Computed values

The Fᵢ-Al(Si) complex in 4H-SiC (in its lowest form at each charge) was studied in HSE06 hybrid DFT (remark: the pair may not be bound; its two charges lie on unlike sites or axes; not checked against measurements), where its (0/-2) charge transition level above the VBM at -1.5% hydrostatic volume change equals 1.646 eV, its (0/-2) charge transition level above the VBM at +1.5% hydrostatic volume change equals 1.647 eV, its Fermi level above EV at which the stable charge state changes between 0 and -2, with -2% biaxial strain in the (001) plane equals 1.702 eV, its Fermi level above EV at which the stable charge state changes between 0 and -2, with +2% biaxial strain in the (001) plane equals 1.419 eV, its ε(0/-2) − E_VBM for the lowest-energy orientation under [100] uniaxial stress at -1% strain equals 1.606 eV and its ε(0/-2) − E_VBM for the lowest-energy orientation under [100] uniaxial stress at +1% strain equals 1.583 eV. The B(Si)-B(Si) complex in sinoite (Si₂N₂O) (in its lowest form at each charge) was studied in HSE06 hybrid DFT (remark: the pair may not be bound; the supercell may bias an open shell's anisotropy; not checked against measurements), where its (-1/-2) charge transition level above the VBM at -1.5% hydrostatic volume change equals 2.557 eV, its (-1/-2) charge transition level above the VBM at +1.5% hydrostatic volume change equals 2.475 eV, its Fermi level above EV at which the stable charge state changes between -1 and -2, with -2% biaxial strain in the (001) plane equals 2.692 eV, its Fermi level above EV at which the stable charge state changes between -1 and -2, with +2% biaxial strain in the (001) plane equals 2.404 eV, its CTL (-1/-2) referenced to the valence band edge at -1% strain, uniaxial loading along [100] equals 2.563 eV and its CTL (-1/-2) referenced to the valence band edge at +1% strain, uniaxial loading along [100] equals 2.460 eV.